DFT results

Ge2BiSb3Te8 (space group Pm) by HSE06 -> calculated band gap 0.00 eV
GeSb2Te4 (GST124) (space group R-3m, no. 166), uniaxial strain ε = +2% along [1-100] by PBEsol (remark: doubtful) -> density of states within about 0.2 eV of the Fermi level 0.339 states/eV per atom
VZn3 (space group Pm-3m, no. 221), biaxially strained by -4.5% in the (001) plane, cell otherwise fixed by WC (remark: without LO-TO splitting) -> top optical phonon 331 cm⁻¹
Pb4SSe2Te (space group R3m) by PBE (remark: doubtful) -> hole mass (harmonic mean over directions) 0.140 m_e
IrCu2 (space group P-3m1, no. 164), biaxially strained by -4.5% in the (0001) plane by PBE (remark: without LO-TO splitting) -> top optical phonon 234 cm⁻¹
CoPt2Ni3 (space group Cm), +2.4% biaxial strain in the (100) plane by MACE-MPA-0 (machine-learned potential) -> energy relative to the unstrained cell 10.29 meV/atom, mean in-plane stress, positive in tension 5.035 GPa
Cd5SSe2Te2 (space group R3m) by Stillinger-Weber (force field) -> bulk modulus 49 GPa
In2Al2P3As (space group Pm, no. 6) by GFN1-xTB (tight binding) -> volume 23.7 Å³ per atom